Calculations on a dilute Cr solute in Co5Si2B (I4/mcm) with r2SCAN yield a heat of solution of Cr of 0.30 eV, a heat of solution of Cr at saturation of 0.58 eV and a change of volume by one atom of Cr of 3.2 Å³.
With HSE06, we obtain for SmHfF7 (P21) (remark: 4f levels left out) a calculated band gap of 9.29 eV.
With SCAN, we obtain for interstitial Mg in InIr2O6 (P21/m) a volume that one added Mg atom takes up of 8.2 Å³ and a change of the cell's net moment with one Mg atom added of 0.22 μB.
With r2SCAN+rVV10, we obtain for Ca2Mg2P3 (C2/m, No. 12) a density of 2.44 g/cm³, an energy above competing phases of 47 meV/atom and a cohesive energy of 3.81 eV/atom.
Calculations on the (210) surface of Y2ZnSe4 (Fd-3m) with r2SCAN yield a surface energy of 0.63 J/m².
Calculations on Ag2HgSiTe2S2 (C2, No. 5) with r2SCAN+rVV10 yield a volume of 25.8 Å³ per atom.
With r2SCAN, we obtain for Ca2BiMnO6 (Cmc21, No. 36) (window: 600 1000) a strongest infrared line between 600 and 1000 cm⁻¹ of 772 cm⁻¹, a strength of the strongest infrared line between 600 and 1000 cm⁻¹ of 935 km/mol per formula unit, a strength per volume of all the infrared lines between 600 and 1000 cm⁻¹ of 18.33 km/mol per Å³, a share of the strongest infrared line between 600 and 1000 cm⁻¹ in the strength of all of 13 % and a highest vibration at Γ, without the longitudinal shift of 815 cm⁻¹.
Calculations on Mo5Cr4 (I4/mmm, No. 139) with LDA yield a bulk modulus of 287 GPa.
With r2SCAN, we obtain for YPtZn (210) (Pnma, No. 62) (remark: on (210), next to Pt and Y) an energy of CH4's fragments side by side in r2SCAN of 0.22 eV.
Calculations on the (221) surface of CaB4 (P4/mbm) with LDA yield a surface energy of 2.16 J/m².
With r2SCAN, we obtain for Lu6Ge4O17 (P2/c, No. 13) a shear modulus of 51 GPa and a Young's modulus of 134 GPa.
Calculations on the (20-1) surface of La3CoGe3 (C2/m) with r2SCAN yield a work function of 2.18 eV.
Calculations on sodium tetratitanate (Na2Ti4O9) (C2/m, No. 12) with r2SCAN yield a calculated band gap of 3.56 eV.
Calculations on Th2Ag (321) (I4/mcm, No. 140) with r2SCAN+rVV10 yield a work function of 3.42 eV.
In experiments on YF3 (Pnma), the formation enthalpy is -1718.8 kJ/mol (298 K). With r2SCAN0, we obtain for orthorhombic yttrium fluoride (Pnma, No. 62) an energy of formation of -4.61 eV per atom.
With r2SCAN, we obtain for UFeAl2 (Cmcm, No. 63) a net moment of 0.47 μB per atom.
Calculations on interstitial Mn in β-CdP2 (P43212) with r2SCAN yield a volume that one added Mn atom takes up of 30.0 Å³ and a change of the cell's net moment with one Mn atom added of 3 μB.
In experiments on SbTeI (orthorhombic), the density is 5.96 g/cm³ (X-ray density). Calculations on antimony telluroiodide (SbTeI) (P3m1, No. 156) with r2SCAN+D4 yield a density of 5.64 g/cm³.
Calculations on Ag2ZrF7 (Cmcm, No. 63) with r2SCAN+rVV10 yield a calculated band gap of 0.75 eV.
With r2SCAN, we obtain for Mg3WO6 (R-3) a density of 5.38 g/cm³, an energy above competing phases of 33 meV/atom and a cohesive energy of 5.76 eV/atom.
With r2SCAN+rVV10, we obtain for Cd3BeTe4 (100) (P-43m, No. 215) a surface energy of 0.50 J/m².
With r2SCAN, we obtain for AgZnGaTe3 (C2221, No. 20) an energy of formation of -0.41 eV per atom.
With HSE06, we obtain for Ba2YInTe5 (Cmc21, No. 36) a net moment of 0.00 μB per atom.
With optB86b-vdW, we obtain for CsDyS2 (P63/mmc, No. 194) a density of 5.27 g/cm³ and an energy above competing phases of -147 meV/atom.